crystal  symmetry  functional  I-site bond length averaged over the 6 nearest neighbours [Å]
Rb2KTlI4  P2/m, monoclinic  r2SCAN  3.620
K5AuI4  C2/m, monoclinic  r2SCAN  3.529